Simulation summary

Compound  Space group  Theory  Result
AlB2-type HfB2  P6/mmm  r2SCAN  (ρλ)_c 23.03 10⁻¹⁶ Ω m²
LuKS2  R-3m  SOGGA  E_form -1.84 eV per atom
GaPtHf  P6_3/mmc  optB88-vdW  E_form -0.88 eV per atom
WSnCu6SeS7  R3m  PET-MAD-S 1.6 (machine-learned potential)  bulk modulus 58 GPa